First-principles data

- Ba₂WInO₆ [Fm3̄m]: LDA density of states within about 0.4 eV of the Fermi level 0.578 states/eV per atom
- ZrRuAl [P31m], zinc substituting for aluminum, 1 in 9: r2SCAN density of states within about 0.4 eV of the Fermi level 0.664 states/eV per atom
- La₂Ag₂SiSn [P3m1], neutral silver-on-silicon antisite, 24-atom cell: LDA (remark: doubtful: the cells may differ in a second way, such as a distortion that only some of them made, so their differences needn't come from the stated change) density of states within about 0.4 eV of the Fermi level 0.524 states/eV per atom
- CuAu-type NbIr, cadmium substituting for iridium, 1 in 16: TM density of states within about 0.4 eV of the Fermi level 0.757 states/eV per atom
- cubic BaNbO₃, rubidium substituting for barium, 1 in 8: optPBE-vdW density of states within about 0.4 eV of the Fermi level 0.271 states/eV per atom
- Ag5Al [P4/mmm]: r2SCAN+D3(BJ) density of states within about 0.4 eV of the Fermi level 0.265 states/eV per atom
- FePtNi₂ [P4/mmm], neutral iron-site vacancy, 32-atom cell: BEEF-vdW density of states within about 0.4 eV of the Fermi level 0.866 states/eV per atom, spin polarisation near the Fermi level -52.80 %, net spin moment of the cell 35.2 μB, largest spin moment on one atom 3.058 μB
- PdAu₁₄In [Amm2], neutral gold-site vacancy (site 1 of 7), 32-atom cell: r2SCAN density of states within about 0.4 eV of the Fermi level 0.269 states/eV per atom
- TaW₃S₅Se₃ [P1], neutral sulfur-site vacancy (site 2 of 5), 24-atom cell: r2SCAN+D3(BJ) (remark: doubtful: the average over energy may be far from the value at the Fermi level itself, and can even change the other way) density of states within about 0.4 eV of the Fermi level 0.143 states/eV per atom
- ScRh6P4 [P-6], Pt substituting for Rh (11-fold site), 1 in 18: HSE06 density of states within about 0.4 eV of the Fermi level 0.311 states/eV per atom
- Zr₆BiSb [Pm3̄]: r2SCAN+SOC density of states within about 0.4 eV of the Fermi level 1.243 states/eV per atom
- MoFe₂Al [Fm3̄m]: MVS (remark: not the ground state; doubtful) density of states within about 0.4 eV of the Fermi level 0.938 states/eV per atom, spin polarisation near the Fermi level -35.09 %, largest spin moment on one atom 2.253 μB
- TiCoAl₄ [Amm2], neutral titanium-site vacancy, 36-atom cell: HSE06 density of states within about 0.4 eV of the Fermi level 0.368 states/eV per atom
- Sn₃Ge₅ [P4̄3m], carbon substituting for tin, 16.7% C: SCAN density of states within about 0.4 eV of the Fermi level 0.199 states/eV per atom
- SrFeRhAs₂ [I4̄m2]: MS-B86bl density of states within about 0.4 eV of the Fermi level 0.455 states/eV per atom
- Ti₂N₂S [P6₃/mmc], phosphorus substituting for sulfur, 1 in 6: PBEsol density of states within about 0.4 eV of the Fermi level 0.159 states/eV per atom
- delta-Pd₂Al₃ [P3̄m1], tungsten substituting for aluminum (6-fold site), 2.38% W: r2SCAN density of states within about 0.4 eV of the Fermi level 0.260 states/eV per atom
- GeSi₇ [R3̄m], arsenic substituting for germanium, under +0.8% of biaxial strain in the (0001) plane ({111} on the underlying cubic axes), 1 in 4: GFN1-xTB (tight binding) density of states within about 0.4 eV of the Fermi level 0.698 states/eV per atom
- Bi2Te3-type In₂Te₃, germanium substituting for tellurium (6-fold site), 1 in 21: r2SCAN+SOC density of states within about 0.4 eV of the Fermi level 0.384 states/eV per atom
- NbSi [P2₁3]: HSE12 density of states within about 0.4 eV of the Fermi level 0.282 states/eV per atom
- Mn₂Co₄AlGe [R3̄m]: WC density of states within about 0.4 eV of the Fermi level 0.501 states/eV per atom, spin polarisation near the Fermi level 68.32 %, largest spin moment on one atom 2.898 μB
- Cs₂TaClBr₅ [I4mm], vanadium substituting for tantalum, 1 in 4: r2SCAN (remark: doubtful: the run may have ended in a false, metastable or unconverged electronic or spin state) density of states within about 0.4 eV of the Fermi level 0.314 states/eV per atom, spin polarisation near the Fermi level 86.63 %, largest spin moment on one atom 2.167 μB
- Mg2LaPd2 [I4/mmm]: r2SCAN density of states within about 0.4 eV of the Fermi level 0.486 states/eV per atom
- TaMoS₄ [R3m], iron substituting for tantalum, 1 in 4: r2SCAN+D3(BJ) density of states within about 0.4 eV of the Fermi level 0.166 states/eV per atom
- V3N2 [R-3c]: AM05 density of states within about 0.4 eV of the Fermi level 0.715 states/eV per atom
- Ti₃ZnAl₂ [P4/mmm]: r2SCAN+rVV10 density of states within about 0.4 eV of the Fermi level 0.839 states/eV per atom
- CaPtAs [P6̄m2]: rMS-RPBEl density of states within about 0.4 eV of the Fermi level 0.430 states/eV per atom
- D022 NbAl₃ [I4/mmm]: HSEsol density of states within about 0.4 eV of the Fermi level 0.120 states/eV per atom
- Hf₃Ti₅Si₈ [Pm], neutral titanium-site vacancy (site 4 of 5), 32-atom cell: r2SCAN density of states within about 0.4 eV of the Fermi level 0.412 states/eV per atom
- Au₄Si [C222₁], tin substituting for silicon, 1 in 6: HSE06 density of states within about 0.4 eV of the Fermi level 0.126 states/eV per atom
- Ti₂Ir₉Ni [P4/mmm], neutral hydrogen interstitial, 48-atom cell: LDA density of states within about 0.4 eV of the Fermi level 0.920 states/eV per atom
- La₃Pt₂NiZn₃ [P6̄2m]: r2SCAN density of states within about 0.4 eV of the Fermi level 0.632 states/eV per atom